Simulation summary

When the gas-phase dissociative electron attachment e⁻ + InMe2(NHMe) → InMe2⁻ + NHMe is calculated with CCSD(T)//ωB97X-D3(BJ) (remark: not checked against measurements), the thermochemical threshold energy at 0 K is 1.70 eV.

When dissociative electron attachment to gas-phase SiF2(NH2)2 yielding SiF(NH2)2⁻ + F is calculated with PBE0-D3(BJ)//ωB97X-D3(BJ) (remark: not checked against measurements), the thermochemical threshold energy at 0 K is 5.81 eV.